[MACE-MPA-0 (machine-learned potential)] NiBi2 (Pa-3), (110) surface, 6.9 Å film: specific surface energy = 0.4 J m⁻²
[PET-OMat-S (machine-learned potential)] CsInBr₃(110) surface (Fm3̄m, no. 225), t_film = 16.1 Å: specific surface energy = 0.1 J m⁻²
[GGA-PBEsol] ZrNb2Mo (P4/mmm), (110) surface, 6.8 Å film: specific surface energy = 2.3 J m⁻²
[PET-OMat-S (machine-learned potential)] ZrTaSi(001) surface (I4/mmm, no. 139), t_film = 14.6 Å: specific surface energy = 1.5 J m⁻²
[r²SCAN] La₂InGa(110) surface (P4/mmm, no. 123), t_film = 10.7 Å: specific surface energy = 0.9 J m⁻²
[optB88-vdW] Ca2AuGe2 (C2/m), (010) surface, 6.6 Å film (remark: doubtful: it includes the strain energy of another functional's geometry): specific surface energy = 1.1 J m⁻²
[r²SCAN] Ta₂S₃(110) surface (P2₁/m, no. 11), t_film = 11.4 Å: specific surface energy = 1.5 J m⁻²
[r²SCAN] NbRh(110) surface (Pmma, no. 51), t_film = 3.7 Å: specific surface energy = 2.4 J m⁻²
[GGA-PBEsol] Pd₄SiP(110) surface (I4₁/amd, no. 141), t_film = 4.0 Å: specific surface energy = 1.2 J m⁻²
[r²SCAN] Zr₃TiN₄(100) surface (I4/mmm, no. 139), t_film = 9.0 Å: specific surface energy = 1.5 J m⁻²
[r²SCAN] Mg2Cd2Se3Te (R3m), (11-20) surface, 10.8 Å film: specific surface energy = 0.4 J m⁻²
[LDA] MgNiP(100) surface (P4/nmm, no. 129), t_film = 11.3 Å (remark: doubtful: it includes the strain energy of another functional's geometry): specific surface energy = 1.3 J m⁻²
[GGA-PBEsol] YGeS(101) surface (P4/nmm, no. 129), t_film = 6.9 Å: specific surface energy = 0.9 J m⁻²
[mBEEF] Y₃Pd(100) surface (Pnma, no. 62), t_film = 3.5 Å (remark: doubtful: it includes the strain energy of another functional's geometry): specific surface energy = 1.1 J m⁻²
[r2SCAN-L] MgCd₂S₃(100) surface (Cmc2₁, no. 36), t_film = 18.4 Å (remark: doubtful: it includes the strain energy of another functional's geometry): specific surface energy = 0.4 J m⁻²
[r²SCAN] La3Si2C2 (I4/mmm), (100) surface, 9.5 Å film: specific surface energy = 1.3 J m⁻²